compound, space group, system, theory, remark, lattice thermal conductivity at 300 K (free paths limited by boundaries to 20 nm) [W/(m K)], lattice thermal conductivity at 300 K (free paths limited by boundaries to 100 nm) [W/(m K)], lattice thermal conductivity at 300 K (free paths limited by boundaries to 1000 nm) [W/(m K)]
3C-SiC, "F-43m, cubic", "Co dopant on a C site, charge +2, 1 unpaired electron, Co relaxed off the site, like an interstitial beside a vacancy, no free-carrier scattering, 1e20 defects/cm³", r²SCAN + T-matrix and Boltzmann transport, "this method missed its lab check on dopants that give free carriers; the defect's scattering is probably a little low; leaves out scattering by the defect's spin or reorientation; may not be converged in the phonon mesh; rough, as a distortion around the defect is nearly unstable", 26.1, 48.5, 67.8